Computed values

Mn-Fe-Pt-Ni compound Mn4Fe2PtNi3 (space group P4mm), (110) face, 6.0 Å film; HISS (remark: doubtful: it includes the strain energy of another functional's geometry); surface energy: 1.44 J m⁻²